DFT results

β-Ga2O3, point defect Sr_Ga, Ga site type: 6 × O at mean 2.00 Å, spin polarization 1 μB at q = 0 and 0 μB at q = -1 by HISS (remark: the same atoms are lower as another defect) → mass-weighted atomic displacement between the relaxed 0 and -1 charge states 2.90 amu^½ Å, maximum atomic displacement between charge states 0 and -1 0.23 Å
O vacancy near the interface of nitrided SiO2 on 4H-SiC(11-20), site in the amorphous SiO2 film, 5.3 Å off interface 1, CN = 2 (Si) by HSE (remark: one site in one model; one charge is only metastable; this method missed its lab check; includes rebonding) → ΔQ between the relaxed geometries of charge states +2 and 0 11.6 amu^½ Å
hafnon (HfSiO4), point defect Si_Hf, N↑ − N↓ equivalent to 1 μB at q = -1 and 0 μB at q = -2 by HSE → mass-weighted atomic displacement between the relaxed -1 and -2 charge states 2.45 amu^½ Å, maximum atomic displacement between charge states -1 and -2 0.22 Å
rutile GeO2, substitutional vanadium impurity at the germanium site, N↑ − N↓ equivalent to 1 μB at q = 0 and 2 μB at q = -1 by HISS → mass-weighted atomic displacement between the relaxed 0 and -1 charge states 0.92 amu^½ Å, maximum atomic displacement between charge states 0 and -1 0.07 Å
bixbyite In2O3, point defect N_i, N↑ − N↓ equivalent to 1 μB at q = +2 and 2 μB at q = +1 by HISS → mass-weighted atomic displacement between the relaxed +2 and +1 charge states 7.88 amu^½ Å, maximum atomic displacement between charge states +2 and +1 1.07 Å
wurtzite AlN (P63mc), interstitial O, net spin 1 μB at charge +1 and 0 μB at charge 0 by DD-r²SCAN (remark: the same atoms are lower as another defect) → mass-weighted atomic displacement between the relaxed +1 and 0 charge states 2.72 amu^½ Å, maximum atomic displacement between charge states +1 and 0 0.40 Å
diamond cubic Si (Fd-3m), Bi on Si's site next to interstitial N, net spin 1 μB at charge +1 and 0 μB at charge 0 by r²SCAN → mass-weighted atomic displacement between the relaxed +1 and 0 charge states 3.68 amu^½ Å, maximum atomic displacement between charge states +1 and 0 0.20 Å
zinc-blende Si0.5Ge0.5, P_Ge-V_Ge pair, atomically ordered alloy, net magnetization 0 μB/cell (q = +1), 1 μB/cell (q = 0), metastable structure at q = 0 by r²SCAN (remark: the same atoms are lower as another defect) → mass-weighted atomic displacement between the relaxed +1 and 0 charge states 3.84 amu^½ Å, maximum atomic displacement between charge states +1 and 0 0.26 Å
MgO (Fm-3m), vanadium (V, which isn't a vacancy) on Mg's site, net spin 1 μB at charge +2 and 2 μB at charge +1 by HSE → mass-weighted atomic displacement between the relaxed +2 and +1 charge states 1.19 amu^½ Å, maximum atomic displacement between charge states +2 and +1 0.15 Å
cubic ZnSe, point defect Ag_Zn, N↑ − N↓ equivalent to 1 μB at q = 0 and 0 μB at q = -1 by DD-r²SCAN → mass-weighted atomic displacement between the relaxed 0 and -1 charge states 2.18 amu^½ Å, maximum atomic displacement between charge states 0 and -1 0.08 Å
4H-SiC, C_Si-F_i pair, at the h site of Si, total magnetic moment 1 μ_B for q = 0 and 0 μ_B for q = -1, metastable configuration for q = -1 by HISS (remark: one charge is never the lowest (negative U); the pair isn't bound at some charges) → mass-weighted atomic displacement between the relaxed 0 and -1 charge states 2.09 amu^½ Å, maximum atomic displacement between charge states 0 and -1 0.33 Å
low quartz (SiO2), C_O-K_i pair, μ_tot(q = +1) = 2 μB, μ_tot(q = 0) = 1 μB, q = +1 in a metastable atomic configuration by DD-r²SCAN → mass-weighted atomic displacement between the relaxed +1 and 0 charge states 8.82 amu^½ Å, maximum atomic displacement between charge states +1 and 0 1.23 Å
sinoite (Si2N2O), point defect Sc_Si, N↑ − N↓ equivalent to 1 μB at q = 0 and 0 μB at q = -1 by HSE → mass-weighted atomic displacement between the relaxed 0 and -1 charge states 2.02 amu^½ Å, maximum atomic displacement between charge states 0 and -1 0.22 Å
beta-Si3N4, B_Si-C_N pair, N site type: 3 × Si at mean 1.73 Å, spin polarization 1 μB at q = +1 and 0 μB at q = 0 by HSE → mass-weighted atomic displacement between the relaxed +1 and 0 charge states 2.95 amu^½ Å, maximum atomic displacement between charge states +1 and 0 0.58 Å
missing Si atom near the interface of SiO2 with Si(001) (model 3), 2.1 Å on the Si side of interface 1, site bonded to 4 Si atoms by HSE (remark: one site in one model; one charge is only metastable; the defect moves or rebonds away from this site; includes a wider rearrangement of the stack; its rebonding leaves an atom further out short of a bond; this method missed its lab check; includes rebonding) → ΔQ between the relaxed geometries of charge states -1 and -2 10.6 amu^½ Å
rutile TiO2 (P42/mnm), Co on Ti's site, net spin 3 μB at charge +2 and 2 μB at charge +1 by HISS (remark: the same atoms are lower as another defect; one charge is never the lowest (negative U); depends on the cell's size) → mass-weighted atomic displacement between the relaxed +2 and +1 charge states 3.09 amu^½ Å, maximum atomic displacement between charge states +2 and +1 0.24 Å